Simulation summary

With r²SCAN+rVV10, we obtain for monoclinic Sc₈C₅ (#12) a shear modulus of 49 GPa and a Young's modulus of 127 GPa. Calculations on hexagonal CdSc₂N (#194) with r²SCAN yield a shear modulus of 44 GPa and a Young's modulus of 115 GPa. With r²SCAN, we obtain for Er3NiAl3Ge2 (P-62m) a shear modulus of 68 GPa and a Young's modulus of 167 GPa. Calculations on monoclinic Pt₇Rh₁₆Ge (#8) with r²SCAN yield a shear modulus of 121 GPa and a Young's modulus of 317 GPa. Calculations on tetragonal Pd₆MnNb (#123) with r²SCAN yield a shear modulus of 83 GPa and a Young's modulus of 215 GPa. With r²SCAN, we obtain for monoclinic FeMo₁₁Si₂₄ (#5) a shear modulus of 156 GPa and a Young's modulus of 376 GPa. Calculations on hexagonal Nb₃SeS₃ (#176) with r²SCAN+D4 yield a shear modulus of 51 GPa and a Young's modulus of 129 GPa. Calculations on monoclinic NiBiO₃ (#14) with r²SCAN yield a shear modulus of 69 GPa and a Young's modulus of 179 GPa. Calculations on monoclinic VI₂Br (#12) with r²SCAN+rVV10 yield a shear modulus of 10 GPa and a Young's modulus of 24 GPa. With r²SCAN, we obtain for rhombohedral Ti₂CdMgO₆ (#146) a shear modulus of 75 GPa and a Young's modulus of 195 GPa. With r²SCAN, we obtain for orthorhombic Ca₂O₂F₂ (#64) a shear modulus of 33 GPa and a Young's modulus of 89 GPa. With r²SCAN, we obtain for Ta2W4Mo (R-3m) a shear modulus of 124 GPa and a Young's modulus of 324 GPa. Calculations on Cr6O11 (P-1) with r²SCAN+U yield a shear modulus of 115 GPa and a Young's modulus of 295 GPa. With r²SCAN+rVV10, we obtain for orthorhombic Zn₃Pt₄Pr₂ (#64) a shear modulus of 39 GPa and a Young's modulus of 107 GPa. With r²SCAN, we obtain for orthorhombic Al₃Pr₄Si (#25) a shear modulus of 33 GPa and a Young's modulus of 83 GPa. Calculations on tetragonal Cu₂SrGeS₄ (#121) with r²SCAN yield a shear modulus of 20 GPa and a Young's modulus of 55 GPa.